First-principles data

Ti3FeRh2 (P4/mmm) by HSE03 (remark: doubtful) -> density of states N(E) averaged over approximately EF ± 0.2 eV 0.529 states/eV per atom
Pt5SiP (P4/mmm, no. 123) by DFT-PBEsol -> density of states N(E) averaged over approximately EF ± 0.2 eV 0.427 states/eV per atom, G_Hill 31.65 GPa, Hill-averaged Young's modulus 91.05 GPa, single-crystal elastic constant C11 286.1 GPa, single-crystal elastic constant C12 278.4 GPa, single-crystal elastic constant C13 187.6 GPa
NbAuLi (Cmme, no. 67) by HISS -> density of states N(E) averaged over approximately EF ± 0.2 eV 0.292 states/eV per atom
W2VC2Si (Amm2, no. 38) by rev-vdW-DF2 -> density of states N(E) averaged over approximately EF ± 0.2 eV 0.522 states/eV per atom
Nb6SbAl (Pm-3) by WC -> density of states N(E) averaged over approximately EF ± 0.2 eV 1.377 states/eV per atom
NbRuCo2 (P4/mmm, no. 123), under +1.5% shear between [001] and [110] by WC -> density of states N(E) averaged over approximately EF ± 0.2 eV 1.044 states/eV per atom, average vF 3.289 10⁵ m/s
RuNiGe (P4/nmm, no. 129) by r²SCAN+rVV10 -> density of states N(E) averaged over approximately EF ± 0.2 eV 0.528 states/eV per atom, spin polarisation of the electronic states near the Fermi level -44.97 %, maximum local spin moment 1.163 μB
Co2AlGe2 (P-3m1, no. 164) by hybrid DFT (HSE06) -> density of states N(E) averaged over approximately EF ± 0.2 eV 0.262 states/eV per atom, G_Hill 73.06 GPa, Hill-averaged Young's modulus 189.6 GPa, single-crystal elastic constant C11 232.5 GPa, single-crystal elastic constant C12 73.04 GPa, single-crystal elastic constant C13 114.3 GPa
Al4N2PSb (Cm, no. 8) by DFT (LDA) -> density of states N(E) averaged over approximately EF ± 0.2 eV 0.267 states/eV per atom
In2Au3Sb5 (R3m, no. 160), with the lattice vectors of In2Ga3Sb5 by DFT (LDA) -> density of states N(E) averaged over approximately EF ± 0.2 eV 0.611 states/eV per atom
Cu2In (Fd-3m, no. 227) by DFT (r2SCAN) -> density of states N(E) averaged over approximately EF ± 0.2 eV 0.223 states/eV per atom, direction-averaged ωp 6.494 eV, directionally averaged resistivity–mean free path product 12.34 10⁻¹⁶ Ω m²
Hf3Fe2Ni (P4/mmm, no. 123), +2% uniaxial strain parallel to [100] by LAK -> density of states N(E) averaged over approximately EF ± 0.2 eV 0.787 states/eV per atom
D019 WCo3 (P63/mmc), -1% uniaxial strain along [0001] by hybrid DFT (HSE06) -> density of states N(E) averaged over approximately EF ± 0.2 eV 0.255 states/eV per atom, spin polarisation of the electronic states near the Fermi level -16.78 %, maximum local spin moment 1.167 μB
nickel monoboride (NiB) (Cmcm, no. 63), under +6.75% shear between [100] and [010] by MVS -> density of states N(E) averaged over approximately EF ± 0.2 eV 0.288 states/eV per atom, average vF 4.659 10⁵ m/s
ZrV3Ru4 (P4/mmm) by hybrid DFT (HSE06) -> density of states N(E) averaged over approximately EF ± 0.2 eV 0.301 states/eV per atom, spin polarisation of the electronic states near the Fermi level 53.35 %, maximum local spin moment 2.099 μB
ScPdIn2 (P4/mmm, no. 123) by r²SCAN+SOC (remark: doubtful) -> density of states N(E) averaged over approximately EF ± 0.2 eV 0.653 states/eV per atom